When YCoGa5 (P4/mmm) is calculated with PBE, the atomic volume is 17.5 Å³ per atom.
We ran PET-MAD-S 1.6 (machine-learned potential) on ZnCd5Se5Te (Cm) and found that its atomic volume is 28.7 Å³ per atom.
When YScAl₂O₆ (P3̄m1, No. 164) (-1.2% (101̄0) biaxial strain) is calculated with CHGNet 0.3.0 (machine-learned potential), the atomic volume is 11.2 Å³ per atom.
When TaNbW₂S₈ (Pm, No. 6) is calculated with PBEsol, the atomic volume is 17.7 Å³ per atom.